DFT results

brucite Mg(OH)$_2$ by the RPA on parting layers (on PBEsol's orbitals, with r2SCAN+rVV10's spacing and relaxation) => RPA interlayer binding energy 19.1 meV Å⁻²
CoHf7Zr8O32 [I-42m] by DFT (r2SCAN) (remark: the magnetic order is undecided) => net magnetic moment μ 0.10 Bohr magnetons per atom
BaCdSbF [P4/nmm, #129], (102) slab by HSE06, as a correction to r2SCAN+rVV10 => HSE06 ionisation potential (IP) 3.71 eV, electron affinity χ of the lowest-energy surface calculated with HSE06 2.84 eV
TaV$_2$C [P6$_3$/mmc, #194] by DFT (r2SCAN) => E$_{form}$ -0.32 eV/atom
Na$_3$PtIn$_3$O$_8$ [R$\bar{3}$m, #166] by DFT (r2SCAN) => bulk elastic modulus 94 GPa
NaV$_2$O$_4$ [Pmmn, #59] by r2SCAN+U => bulk elastic modulus 86 GPa
CuTi$_8$O$_{10}$(O$_2$)(SO$_4$)$_7$ [P1, #1] by DFT (r2SCAN) => maximum atomic magnetic moment μ$_{max}$ 0.79 Bohr magnetons, volume magnetization μ$_{0M}$ 0.02 T, magnetic energy difference ΔE = E$_{other}$ − E$_{FM}$ (lowest-energy other order) 1425 meV per magnetic atom
β-Ga$_2$O$_3$ [C2/m, #12], nitrogen-on-oxygen substitution by r2SCAN, against HSE06's band edges => depth of the donor charge transition level from the CBM 2.80 eV, E$_A$ − E$_V$ 3.02 eV, ionisation energy of the defect's deepest level with respect to the closer band edge 1.38 eV, defect PL peak position 2.01 eV, classical energy barrier to non-radiative capture at the defect 1.00 eV
Ta$_2$Cu [I4/mcm, #140], (332) slab by DFT (r2SCAN) => workfunction 4.34 eV
La3Pd4Ge4 [Immm], (103) surface by DFT (r2SCAN) => surface energy 1.19 J/m²
Mn3FeGa4 [P4/mmm] by DFT (r2SCAN) => crystallographic density D$_x$ 7.52 g/cc, formation energy with respect to competing phases 21 meV/atom, cohesive energy (E$_{coh}$) 3.40 eV/atom, electronic DOS g(E$_F$) 0.42 per eV per atom
Y$_{15}$WO$_{18}$(O$_2$)$_7$ [Cm, #8] by DFT (r2SCAN) => E$_{form}$ -3.13 eV/atom
hcp Hf by DFT-PBEsol => bulk elastic modulus 114 GPa; vs measured: bulk modulus 109 GPa (hcp)
V$_2$Fe$_3$Pt$_3$ [Pmmm, #47] by DFT (r2SCAN) => bulk elastic modulus 190 GPa
Cs$_{16}$Ag$_7$Nd$_8$VBr$_{48}$ [I4/mmm, #139] by HSEsol (remark: 4f moments left out; the magnetic order is undecided) => maximum atomic magnetic moment μ$_{max}$ 3.08 Bohr magnetons, volume magnetization μ$_{0M}$ 0.02 T
Y$_3$HfIr$_4$ [P4/mmm, #123] by DFT (r2SCAN) => bulk elastic modulus 154 GPa